Formula, Case, Method, Remark, Result
freestanding (101)-oriented tetragonal Hf0.5Zr0.5O2 (P42/nmc) thin film with a thickness of 6 cation layers, "hkl w.r.t. the 3.6 × 3.6 × 5.2 Å cell, planes alternately Hf and Zr, clean surfaces, 1 Sr_Hf and 1 V_O in a 45 Å² lateral cell, dopants at the film centre", r²SCAN+rVV10, not checked against measurements; the doped film is only metastable, "mean change on doping in the bond vectors of cation layer 1 (counted from the surface, mean of both faces) 0.27 Å; mean change on doping in the bond vectors of cation layer 2 (counted from the surface, mean of both faces) 0.31 Å; mean change on doping in the bond vectors of cation layer 3 (counted from the surface, mean of both faces) 0.20 Å"
a free-standing (001) film of 6 cation layers cut from monoclinic (P21/c) Hf0.5Zr0.5O2, "Hf and Zr in alternate planes, 2×1 cell, bare, doped with 2 Sm for Hf and 1 O vacancy per 53 Å² cell, dopants in the second cation layer at the face with the lower vacuum level before doping", r²SCAN+rVV10, not checked against measurements, mean change on doping in the bond vectors of cation layer 1 (counted from the face with the higher vacuum level before doping) 0.05 Å; mean change on doping in the bond vectors of cation layer 2 (counted from the face with the higher vacuum level before doping) 0.06 Å; mean change on doping in the bond vectors of cation layer 3 (counted from the face with the higher vacuum level before doping) 0.10 Å; mean change on doping in the bond vectors of cation layer 4 (counted from the face with the higher vacuum level before doping) 0.24 Å; mean change on doping in the bond vectors of cation layer 5 (counted from the face with the higher vacuum level before doping) 0.71 Å; mean change on doping in the bond vectors of cation layer 6 (counted from the face with the higher vacuum level before doping) 0.59 Å
"substrate-free Hf0.5Zr0.5O2 film 6 cation layers thick, cut parallel to the (111) plane of the monoclinic P21/c crystal", "Hf and Zr in alternate planes, bare, doped with 1 La for Hf and 1 interstitial H per 49 Å² cell, dopants in the outermost cation layer", r²SCAN+rVV10, not checked against measurements, mean change on doping in the bond vectors of cation layer 1 (counted from the face near the dopants) 0.30 Å; mean change on doping in the bond vectors of cation layer 2 (counted from the face near the dopants) 0.12 Å; mean change on doping in the bond vectors of cation layer 3 (counted from the face near the dopants) 0.06 Å; mean change on doping in the bond vectors of cation layer 4 (counted from the face near the dopants) 0.02 Å; mean change on doping in the bond vectors of cation layer 5 (counted from the face near the dopants) 0.01 Å; mean change on doping in the bond vectors of cation layer 6 (counted from the face near the dopants) 0.00 Å
free-standing rutile (P42/mnm) TiO2(110) slab with 6 cation layers, "2×1 cell, bare, 1 Al on Ti sites and 1 F on O sites per 38 Å² cell, dopants in the outermost cation layer", r²SCAN+rVV10, not checked against measurements, mean change on doping in the bond vectors of cation layer 1 (counted from the face near the dopants) 0.14 Å; mean change on doping in the bond vectors of cation layer 2 (counted from the face near the dopants) 0.08 Å; mean change on doping in the bond vectors of cation layer 3 (counted from the face near the dopants) 0.04 Å; mean change on doping in the bond vectors of cation layer 4 (counted from the face near the dopants) 0.02 Å; mean change on doping in the bond vectors of cation layer 5 (counted from the face near the dopants) 0.01 Å; mean change on doping in the bond vectors of cation layer 6 (counted from the face near the dopants) 0.00 Å
freestanding (101)-oriented tetragonal HfO2 (P42/nmc) thin film with a thickness of 6 cation layers, "(hkl) relative to a 3.6 Å × 3.6 Å × 5.2 Å cell, 1 × 2 in-plane supercell, adsorbate-free, 2 Y on Hf sites with 1 V_O per 89 Å² cell, dopants in the slab's central layers", r²SCAN+rVV10, not checked against measurements; the doped film is only metastable, "mean change on doping in the bond vectors of cation layer 1 (counted from the surface, mean of both faces) 0.18 Å; mean change on doping in the bond vectors of cation layer 2 (counted from the surface, mean of both faces) 0.20 Å; mean change on doping in the bond vectors of cation layer 3 (counted from the surface, mean of both faces) 0.24 Å"
freestanding (101)-oriented tetragonal ZrO2 (P42/nmc) thin film with a thickness of 6 cation layers, "indexed with a = 3.6 Å, b = 3.6 Å, c = 5.2 Å, clean slab, 2 Zr replaced by Nd in the middle layers, with 1 O vacancy, per 45 Å² cell", r²SCAN+rVV10, not checked against measurements; the doped film is only metastable, "mean change on doping in the bond vectors of cation layer 1 (counted from the surface, mean of both faces) 0.21 Å; mean change on doping in the bond vectors of cation layer 2 (counted from the surface, mean of both faces) 0.30 Å; mean change on doping in the bond vectors of cation layer 3 (counted from the surface, mean of both faces) 0.25 Å"
freestanding (101)-oriented tetragonal Hf0.5Zr0.5O2 (P42/nmc) thin film with a thickness of 6 cation layers, "indexed on a 3.6 × 3.6 × 5.2 Å cell, Hf and Zr in alternate planes, with 2 H2O taken up on each face, doped with 1 Ge for Hf per 45 Å² cell, dopants in the middle layers", r²SCAN+rVV10, not checked against measurements; sensitive to the arrangement of H, mean change on doping in the bond vectors of cation layer 1 (counted from the face with the higher vacuum level before doping) 0.06 Å; mean change on doping in the bond vectors of cation layer 2 (counted from the face with the higher vacuum level before doping) 0.15 Å; mean change on doping in the bond vectors of cation layer 3 (counted from the face with the higher vacuum level before doping) 0.23 Å; mean change on doping in the bond vectors of cation layer 4 (counted from the face with the higher vacuum level before doping) 0.14 Å; mean change on doping in the bond vectors of cation layer 5 (counted from the face with the higher vacuum level before doping) 0.06 Å; mean change on doping in the bond vectors of cation layer 6 (counted from the face with the higher vacuum level before doping) 0.07 Å
freestanding (101)-oriented tetragonal Hf0.5Zr0.5O2 (P42/nmc) thin film with a thickness of 6 cation layers, "indexed on a 3.6 × 3.6 × 5.2 Å cell, Hf and Zr in alternate planes, bare, 1 Be for Hf and 1 O vacancy per 45 Å² cell, dopants in the second cation layer", r²SCAN+rVV10, not checked against measurements; the doped film is only metastable, mean change on doping in the bond vectors of cation layer 1 (counted from the face near the dopants) 0.53 Å; mean change on doping in the bond vectors of cation layer 2 (counted from the face near the dopants) 0.55 Å; mean change on doping in the bond vectors of cation layer 3 (counted from the face near the dopants) 0.22 Å; mean change on doping in the bond vectors of cation layer 4 (counted from the face near the dopants) 0.07 Å; mean change on doping in the bond vectors of cation layer 5 (counted from the face near the dopants) 0.02 Å; mean change on doping in the bond vectors of cation layer 6 (counted from the face near the dopants) 0.03 Å